Calculated properties

compound; case; functional; remark; result
clean (001) surface of C54-TiSi2; full inhibitor layer of butanethiol (bound by BuSH → C4H9S* + H*), 1.57 nm² cell, 5.1 molecules per nm²; r2SCAN+rVV10; the slab has a lower form; work function φ 3.17 eV
pseudomorphic ruthenium on face-centred cubic cobalt (111); 3 monolayers; r2SCAN+rVV10; -; "work function, φ 5.37 eV; min. distance, first deposited layer to substrate cobalt atoms 2.60 Å; average Bader charge of the first-layer atoms -0.07 e; unsigned Hirshfeld spin moment per atom in the outermost layer 0.06 μ_B; top-layer d-band center, εd − EF -1.91 eV"